Computed values

When the (110) surface of NiCuSe2S2 [P2/m] (8.7 Å film) is calculated with PET-OMat-S (machine-learned potential), the surface formation energy is 0.2 J/m^2.

We ran r2SCAN on the (110) face of ferroelectric NaNO2 (12.1 Å thick film) and found that its surface formation energy is 0.2 J/m^2.

When the (100) face of YCo2Ge2 [I4/mmm, No. 139] (5.9 Å thick film) is calculated with PBE (remark: doubtful: it includes the strain energy of another functional's geometry), the surface formation energy is 1.8 J/m^2.

We ran r2SCAN on the (10-10) face of ZrTi2N3 [P-3m1, No. 164] (8.0 Å thick film) and found that its surface formation energy is 2.7 J/m^2.

We ran r2SCAN on the (10-10) face of wurtzite InSb (12.0 Å thick film) (remark: doubtful: it includes the strain energy of another functional's geometry) and found that its surface formation energy is 0.4 J/m^2.

When the (11-20) surface of GaAlNAs [P3m1] (7.1 Å film) is calculated with PET-OMat-S (machine-learned potential), the surface formation energy is 0.0 J/m^2.

We ran LDA on the (11-20) face of SrCdZnAs2 [P3m1, No. 156] (8.6 Å thick film) (remark: doubtful: it includes the strain energy of another functional's geometry) and found that its surface formation energy is 0.7 J/m^2.

When the (100) face of CoPtNi [P4/nmm, No. 129] (5.3 Å thick film) is calculated with PBEsol (remark: doubtful), the surface formation energy is 2.1 J/m^2.

We ran PBEsol on the (010) surface of Zr2NiZnAl2 [C2/m] (3.8 Å film) and found that its surface formation energy is 1.8 J/m^2.

When the (0001) face of Pb3Sn [P6_3/mmc, No. 194] (8.5 Å thick film) is calculated with PBEsol, the surface formation energy is 0.5 J/m^2.

When the (0001) surface of SrCd2As2 [P-3m1] (14.7 Å film) is calculated with PBE+D3 (remark: doubtful: it includes the strain energy of another functional's geometry), the surface formation energy is 0.7 J/m^2.

When the (11-20) surface of CdZnNCl [R3m] (5.2 Å film) is calculated with PBE+D3 (remark: doubtful: it includes the strain energy of another functional's geometry), the surface formation energy is 0.7 J/m^2.

We ran PBEsol on the (010) face of ordered Ge0.5Si0.5O2 [P2_1/c, No. 14] (6.5 Å thick film) and found that its surface formation energy is 1.1 J/m^2.

We ran PBEsol on the (010) face of Fe3Ni [Cmmm, No. 65] (3.9 Å thick film) and found that its surface formation energy is 2.6 J/m^2.

We ran MACE-MPA-0 (machine-learned potential) on the (100) face of FePdAs2Se2 [P2_1, No. 4] (17.5 Å thick film) and found that its surface formation energy is 0.7 J/m^2.

When the (11-20) face of 4H-ZnS (9.6 Å thick film) is calculated with PBE+D3(BJ)+U (remark: doubtful: it includes the strain energy of another functional's geometry), the surface formation energy is 0.7 J/m^2.

When the (110) surface of Ca2Ti2MnO8 [C2/m] (5.2 Å film) is calculated with optB88-vdW (remark: doubtful: it includes the strain energy of another functional's geometry), the surface formation energy is 1.2 J/m^2.

When the (001) face of AgCuSn [I4/mmm, No. 139] (6.4 Å thick film) is calculated with PBEsol (remark: doubtful: it includes the strain energy of another functional's geometry), the surface formation energy is 0.6 J/m^2.

When the (001) face of cuprostibite (Cu2Sb) (12.3 Å thick film) is calculated with r2SCAN+SOC (remark: doubtful: it includes the strain energy of another functional's geometry), the surface formation energy is 0.5 J/m^2.

When the (010) face of PtPdSi2 [Pmc2_1, No. 26] (17.8 Å thick film) is calculated with PBE (remark: doubtful: it includes the strain energy of another functional's geometry), the surface formation energy is 2.0 J/m^2.

When the (0001) surface of Co3Si [P63/mmc] (5.9 Å film) is calculated with PBE (remark: doubtful: it includes the strain energy of another functional's geometry), the surface formation energy is 2.3 J/m^2.

We ran LDA on the (100) face of YNi2B2C [I4/mmm, No. 139] (3.5 Å thick film) and found that its surface formation energy is 2.6 J/m^2.

We ran revTPSS on the (0001) face of ilmenite-type MgSnO3 (18.8 Å thick film) (remark: doubtful: it includes the strain energy of another functional's geometry) and found that its surface formation energy is 1.0 J/m^2.

When the (11-20) face of Li2ZrMoO6 [R-3, No. 148] (7.6 Å thick film) is calculated with vdW-DF2 (remark: doubtful: it includes the strain energy of another functional's geometry), the surface formation energy is 1.1 J/m^2.

We ran PBEsol on the (111) face of face-centered cubic Ru (6.5 Å thick film) and found that its surface formation energy is 2.6 J/m^2.

We ran PET-OMat-S (machine-learned potential) on the (11-20) surface of BaHfN2 [R3m] (5.5 Å film) and found that its surface formation energy is 0.8 J/m^2.

We ran PBEsol on the (10-10) face of Nb2AlC MAX phase [P6_3/mmc, No. 194] (5.4 Å thick film) and found that its surface formation energy is 2.9 J/m^2.

When the (001) face of MoGe2 [Pnma, No. 62] (12.8 Å thick film) is calculated with PBEsol, the surface formation energy is 2.4 J/m^2.

When the (11-20) face of WMoN [R3m, No. 160] (5.7 Å thick film) is calculated with PET-MAD-S 1.6 (machine-learned potential), the surface formation energy is 3.2 J/m^2.

We ran PBE+D3 on the (010) face of wurtzite-derived MgGeN2 (13.3 Å thick film) (remark: doubtful: it includes the strain energy of another functional's geometry) and found that its surface formation energy is 2.1 J/m^2.

We ran PBEsol on the (010) face of TiIrSi2 [Pmc2_1, No. 26] (4.6 Å thick film) and found that its surface formation energy is 1.7 J/m^2.

Experiment gives SiO2 (amorphous, fused silica) a mean surface energy of 0.3 J/m² (approximate, solid-vapour). When the (110) face of orthorhombic tridymite (SiO2) [C222_1, No. 20] (13.2 Å thick film) is calculated with PBEsol (remark: doubtful: it includes the strain energy of another functional's geometry), the surface formation energy is 1.8 J/m^2.